Simulation summary

DFT (r2SCAN) run on yttrium diselenide in P4/nmm finished: mean Bader basin volume (Y) = 14.8 Å³, mean Bader basin volume (Se) = 27.0 Å³
DFT (r2SCAN) run on Hf6MnPt2 in Amm2 finished: mean Bader basin volume (Hf) = 16.3 Å³, mean Bader basin volume (Mn) = 20.0 Å³, mean Bader basin volume (Pt) = 27.2 Å³